First-principles data

According to r²SCAN, NbB₂ (space group Cmmm) has an average DOS within approximately ±0.4 eV of the Fermi level of 0.303 states/eV per atom.
At the GGA-PBE level, C substituting for N (next to 1 Ge) in CdGeN2 (space group P3m1) (12.5% C) shows an average DOS within approximately ±0.4 eV of the Fermi level of 0.197 states/eV per atom.
According to r²SCAN, CrTi₃N₄ (space group P4/mmm) has an average DOS within approximately ±0.4 eV of the Fermi level of 0.369 states/eV per atom, a spin polarization near the Fermi level of 1.93 % and a highest spin magnetic moment among all atomic sites of 2.699 Bohr magnetons.
At the PW91 level, the point defect V_La[0] (13-fold site) in La₈Te (space group P-62m) (supercell of 27 atoms) shows an average DOS within approximately ±0.4 eV of the Fermi level of 1.435 states/eV per atom.
At the GGA-PBE level, Mg substituting for Au in Li2AuP (space group P63/mmc) (12.5% Mg) shows an average DOS within approximately ±0.4 eV of the Fermi level of 0.113 states/eV per atom.
According to GGA-PBE, Ga₂SrH₂ (space group P-3m1) has an average DOS within approximately ±0.4 eV of the Fermi level of 0.060 states/eV per atom.
At the PW91 level, S substituting for C (next to 6 Mo) in WMo3C4 (space group P63/mmc) (1 in 16) shows an average DOS within approximately ±0.4 eV of the Fermi level of 0.328 states/eV per atom.
According to PBE+D3(BJ), the point defect V_Ti[0] in SnTiS₂Te₂ (space group P3m1) (supercell of 24 atoms) has an average DOS within approximately ±0.4 eV of the Fermi level of 0.471 states/eV per atom.
At the rev-vdW-DF2 level, the point defect Ag_Pd in MnP-type PdSi (site fraction 1/16) shows an average DOS within approximately ±0.4 eV of the Fermi level of 0.287 states/eV per atom.
At the GGA-PBEsol level, Pt3Ag (space group Cmmm) (under +0.5% of biaxial strain in the (110) plane) shows an average DOS within approximately ±0.4 eV of the Fermi level of 0.881 states/eV per atom.
At the AM05 level, the point defect Ag_Pt in NiPtTi₂Si₂ (space group Pmn2₁) (site fraction 1/4) shows an average DOS within approximately ±0.4 eV of the Fermi level of 0.548 states/eV per atom.
At the r²SCAN level, a free-standing 2D crystal of GaNiS₂Br₂ shows an average DOS within approximately ±0.4 eV of the Fermi level of 0.312 states/eV per atom, a spin polarization near the Fermi level of 40.70 % and a highest spin magnetic moment among all atomic sites of 0.222 Bohr magnetons.
At the GGA-PBEsol level, the point defect Zn_Si in Mo₅B₂Si (space group Fmmm) (site fraction 1/4) shows an average DOS within approximately ±0.4 eV of the Fermi level of 0.588 states/eV per atom.
According to LDA, Ir2ZnSi2 (space group P-3m1) has an average DOS within approximately ±0.4 eV of the Fermi level of 0.308 states/eV per atom.
At the r²SCAN level, CsCl-type AlSc shows an average DOS within approximately ±0.4 eV of the Fermi level of 0.449 states/eV per atom.
According to r²SCAN+rVV10, TiNbCaSrO₆ (space group Pmmm) has an average DOS within approximately ±0.4 eV of the Fermi level of 0.205 states/eV per atom.
At the PBE+D3(BJ) level, Fe substituting for W (site 2 of 2) in NbW2MoSe8 (space group Pmm2) (1 in 4) (remark: doubtful) shows an average DOS within approximately ±0.4 eV of the Fermi level of 0.122 states/eV per atom.
At the GGA-PBE level, the point defect Pd_Co in Al₂NiCo (space group Fm-3m) (site fraction 1/8) shows an average DOS within approximately ±0.4 eV of the Fermi level of 0.543 states/eV per atom, a spin polarization near the Fermi level of -12.27 %, a total spin magnetic moment of the cell of 5.287 Bohr magnetons and a highest spin magnetic moment among all atomic sites of 0.632 Bohr magnetons.
According to RPBE, the point defect Bi_Si in TaSiC₂ (space group P6₃mc) (site fraction 1/8) has an average DOS within approximately ±0.4 eV of the Fermi level of 0.330 states/eV per atom.
According to SCAN, a neutral Al-on-Cu antisite in RuCu2Al6 (space group P-3m1) (36-atom cell) has an average DOS within approximately ±0.4 eV of the Fermi level of 0.332 states/eV per atom.
At the LDA level, Si substituting for In (site 2 of 2) in In2Ga2AsSb3 (space group R3m) (1 in 8) shows an average DOS within approximately ±0.4 eV of the Fermi level of 0.105 states/eV per atom.
According to LDA, the point defect Cᵢ[0] in Si₃CGe₂ (space group P3m1) (supercell of 24 atoms) has an average DOS within approximately ±0.4 eV of the Fermi level of 0.226 states/eV per atom.
According to GGA-PBEsol, AuPdPt₂ (space group Pmm2) (remark: doubtful: the average over energy may be far from the value at the Fermi level itself, and can even change the other way) has an average DOS within approximately ±0.4 eV of the Fermi level of 1.220 states/eV per atom.
According to r²SCAN, Zr substituting for Ti (site 2 of 3) in Ti3WAl8 (space group Amm2) (1 in 9) has an average DOS within approximately ±0.4 eV of the Fermi level of 0.464 states/eV per atom.
At the r²SCAN level, PdZr₃Cu₄ (space group Im-3m) shows an average DOS within approximately ±0.4 eV of the Fermi level of 0.838 states/eV per atom.
According to GGA-PBEsol, the point defect Re_W in W₂B (space group I4/mcm) (doped with 25% rhenium and biaxially strained by -2% in the (001) plane) has an average DOS within approximately ±0.4 eV of the Fermi level of 0.566 states/eV per atom.
According to r²SCAN, a neutral Zr vacancy in ZrTaC2 (space group R-3m) (28-atom cell) has an average DOS within approximately ±0.4 eV of the Fermi level of 0.196 states/eV per atom.
According to GGA-PBEsol, the point defect Hf_Ti in Al₄WTi (space group Amm2) (25% Hf-doped) has an average DOS within approximately ±0.4 eV of the Fermi level of 0.558 states/eV per atom.
According to rev-vdW-DF2, the point defect Cl_S (next to 3 Mo) in MoTiS₂Te₂ (space group P3m1) (site fraction 1/8) has an average DOS within approximately ±0.4 eV of the Fermi level of 0.639 states/eV per atom.
According to GGA-PBE, Sb substituting for W in WMoTe4 (space group P21/m) (1 in 4) has an average DOS within approximately ±0.4 eV of the Fermi level of 0.424 states/eV per atom.
At the GGA-PBEsol level, the point defect Pb_Ge (next to 6 Co and 3 Ti) in Co₃Ti₃Ge₂Si (space group P3) (site fraction 1/6) shows an average DOS within approximately ±0.4 eV of the Fermi level of 0.721 states/eV per atom.
According to GGA-PBEsol, MoWSi₄ (space group Imma) has an average DOS within approximately ±0.4 eV of the Fermi level of 0.120 states/eV per atom.